Within BEEF-vdW, Sr2PtH4 in I4/mmm, #139 (remark: without LO-TO splitting) is found to have a maximum zone-center phonon frequency (no LO-TO splitting) of 1974 cm-1. Sr2AgAuO4 in C2/m was studied in r2SCAN (remark: without LO-TO splitting), where its maximum zone-center phonon frequency (no LO-TO splitting) equals 551 cm-1.